compound & system & theory & remark & result \\
\hline
the reaction TiNCl* → TiN* + Cl* on N/Ti-terminated TiN(100) & - & harmonic transition-state theory on optB88-vdW//rev-vdW-DF2 & the same calculation in rev-vdW-DF2 missed its lab check on barriers & log10 of the forward rate constant in s⁻¹ (200 °C) -0.1; log10 of the forward rate constant in s⁻¹ (300 °C) 2.1; log10 of the forward rate constant in s⁻¹ (400 °C) 3.6; log10 of the backward rate constant in s⁻¹ (300 °C, per site at unit coverages) 11.2 \\
formation of C2H6* and Zn* from Zn(C2H5)* and H* on Mo(110) & - & harmonic transition-state theory on r2SCAN+rVV10//rev-vdW-DF2 & the same calculation in rev-vdW-DF2 missed its lab check on barriers; only an estimate, as no saddle converged & log10 of the forward rate constant in s⁻¹ (200 °C, per site at unit coverages) 2.1; log10 of the forward rate constant in s⁻¹ (300 °C, per site at unit coverages) 3.8; log10 of the forward rate constant in s⁻¹ (400 °C, per site at unit coverages) 5.0; log10 of the backward rate constant in s⁻¹ (300 °C, per site at unit coverages) 4.6 \\
the reaction CH3NH2* → CH2NH2* + H* on Al/Ir-terminated IrAl(110) & - & harmonic transition-state theory on rev-vdW-DF2 & this method missed its lab check on barriers & log10 of the forward rate constant in s⁻¹ (200 °C) 4.6; log10 of the forward rate constant in s⁻¹ (300 °C) 5.9; log10 of the forward rate constant in s⁻¹ (400 °C) 6.9; log10 of the backward rate constant in s⁻¹ (300 °C, per site at unit coverages) 3.3; log10 of the reaction probability per collision from the gas (300 °C) -1.7 \\
the reaction Ta(CH3OH)(NH)* → Ta(NH)* + CH3OH* on N-terminated ε-TaN(10-11) & - & harmonic transition-state theory on optB88-vdW//rev-vdW-DF2 & the same calculation in rev-vdW-DF2 missed its lab check on barriers & log10 of the forward rate constant in s⁻¹ (200 °C) 1.3; log10 of the forward rate constant in s⁻¹ (300 °C) 3.4; log10 of the forward rate constant in s⁻¹ (400 °C) 4.9; log10 of the backward rate constant in s⁻¹ (300 °C, per site at unit coverages) 2.1 \\
decomposition of chemisorbed or physisorbed SiH2F2 to surface-bound SiHF2 and H on Co/Si-terminated CoSi(100) & - & harmonic transition-state theory on rev-vdW-DF2 & this method missed its lab check on barriers; it probably has a faster way to split & log10 of the forward rate constant in s⁻¹ (200 °C) 11.1; log10 of the forward rate constant in s⁻¹ (300 °C) 11.4; log10 of the forward rate constant in s⁻¹ (400 °C) 11.7; log10 of the backward rate constant in s⁻¹ (300 °C, per site at unit coverages) 10.1; log10 of the reaction probability per collision from the gas (300 °C) 0.0 \\
CCCHO* dissociation to CCCO* + H* at the (111) surface of copper & - & harmonic transition-state theory on r2SCAN+rVV10//rev-vdW-DF2 & the same calculation in rev-vdW-DF2 missed its lab check on barriers & log10 of the forward rate constant in s⁻¹ (200 °C) 1.5; log10 of the forward rate constant in s⁻¹ (300 °C) 3.5; log10 of the forward rate constant in s⁻¹ (400 °C) 5.0; log10 of the backward rate constant in s⁻¹ (300 °C, per site at unit coverages) 5.8 \\
reaction Si2* → 2 Si* on Si-terminated IrSi(011) (axes b < a < c) & - & harmonic transition-state theory on rev-vdW-DF2 & this method missed its lab check on barriers & log10 of the forward rate constant in s⁻¹ (200 °C) 11.0; log10 of the forward rate constant in s⁻¹ (300 °C) 11.3; log10 of the forward rate constant in s⁻¹ (400 °C) 11.5; log10 of the backward rate constant in s⁻¹ (300 °C, per site at unit coverages) 9.0 \\
the reaction Ru(CH3)Cp(CO)2* + H* → Ru(CH3)(CO)2* + CpH* on Ru(0001) & - & harmonic transition-state theory on r2SCAN+rVV10//rev-vdW-DF2 & the same calculation in rev-vdW-DF2 missed its lab check on barriers; only an estimate, as no saddle converged & log10 of the forward rate constant in s⁻¹ (200 °C, per site at unit coverages) 2.8; log10 of the forward rate constant in s⁻¹ (300 °C, per site at unit coverages) 4.8; log10 of the forward rate constant in s⁻¹ (400 °C, per site at unit coverages) 6.1; log10 of the backward rate constant in s⁻¹ (300 °C, per site at unit coverages) 1.4 \\
elementary step Mo(NH2)I4* → Mo(NH2)I3* + I* on β-Mo2N(001) (Mo/N termination) & - & harmonic transition-state theory on r2SCAN+rVV10//rev-vdW-DF2 & the same calculation in rev-vdW-DF2 missed its lab check on barriers; may include the slab's own magnetism; no saddle, as the path falls straight to the products & log10 of the forward rate constant in s⁻¹ (200 °C) 13.0; log10 of the forward rate constant in s⁻¹ (300 °C) 13.1; log10 of the forward rate constant in s⁻¹ (400 °C) 13.1 \\
the reaction NH3* + F* → NH2* + HF* on Al-terminated γ-TiAl(110) & - & harmonic transition-state theory on RPBE//rev-vdW-DF2 & a lower minimum lies just before the saddle & log10 of the forward rate constant in s⁻¹ (200 °C, per site at unit coverages) -2.3; log10 of the forward rate constant in s⁻¹ (300 °C, per site at unit coverages) 0.3; log10 of the forward rate constant in s⁻¹ (400 °C, per site at unit coverages) 2.2 \\
the reaction WO2Br2* → WO2Br* + Br* on W(110) & - & harmonic transition-state theory on optB88-vdW//rev-vdW-DF2 & the same calculation in rev-vdW-DF2 missed its lab check on barriers; a bond is so stretched that an adsorbate may be little more than its pieces & log10 of the forward rate constant in s⁻¹ (200 °C) 9.5; log10 of the forward rate constant in s⁻¹ (300 °C) 10.1; log10 of the forward rate constant in s⁻¹ (400 °C) 10.5 \\
the reaction Ni(PF3)4* → Ni(PF3)3* + PF3* on Ni/Si-terminated NiSi(111) & - & harmonic transition-state theory on rev-vdW-DF2 & this method missed its lab check on barriers & log10 of the forward rate constant in s⁻¹ (200 °C) 1.8; log10 of the forward rate constant in s⁻¹ (300 °C) 3.5; log10 of the forward rate constant in s⁻¹ (400 °C) 4.6; log10 of the backward rate constant in s⁻¹ (300 °C, per site at unit coverages) -6.4; log10 of the reaction probability per collision from the gas (300 °C) -9.9 \\
the reaction cyclo[C(CHCH)CHCHCHCH]* → cyclo[C(CCH)CHCHCHCH]* + H* on Al/Co-terminated CoAl(110) & - & harmonic transition-state theory on RPBE//rev-vdW-DF2 & - & log10 of the forward rate constant in s⁻¹ (200 °C) 5.8; log10 of the forward rate constant in s⁻¹ (300 °C) 7.1; log10 of the forward rate constant in s⁻¹ (400 °C) 8.0; log10 of the backward rate constant in s⁻¹ (300 °C, per site at unit coverages) 3.4 \\
hydrogen transfer from adsorbed BH2N(C(CH3)(NCH3))(CH3) to the Ni(111) surface leaving adsorbed BHN(C(CH3)(NCH3))(CH3) & - & harmonic transition-state theory on rev-vdW-DF2 & this method missed its lab check on barriers & log10 of the forward rate constant in s⁻¹ (200 °C) 12.2; log10 of the forward rate constant in s⁻¹ (300 °C) 12.5; log10 of the forward rate constant in s⁻¹ (400 °C) 12.7; log10 of the backward rate constant in s⁻¹ (300 °C, per site at unit coverages) 10.2; log10 of the reaction probability per collision from the gas (300 °C) 0.0 \\
C2H4* dissociation to CH2CH* + H* on C/Ir(111) with 3.9 C atoms/nm² & 1.03 nm² cell & harmonic transition-state theory on r2SCAN+rVV10//rev-vdW-DF2 & the same calculation in rev-vdW-DF2 missed its lab check on clean surfaces' barriers; the search may have missed a lower arrangement of the layer & log10 of the forward rate constant in s⁻¹ (200 °C) 10.0; log10 of the forward rate constant in s⁻¹ (300 °C) 10.5; log10 of the forward rate constant in s⁻¹ (400 °C) 10.9 \\
C6* chain scission to CCCCC* and C* over Si-terminated Mo3Si(110) & chain-C6: a chain of bare carbon atoms & harmonic transition-state theory on r2SCAN+rVV10//rev-vdW-DF2 & the same calculation in rev-vdW-DF2 missed its lab check on barriers & log10 of the forward rate constant in s⁻¹ (200 °C) 2.6; log10 of the forward rate constant in s⁻¹ (300 °C) 4.5; log10 of the forward rate constant in s⁻¹ (400 °C) 5.9; log10 of the backward rate constant in s⁻¹ (300 °C, per site at unit coverages) 8.2 \\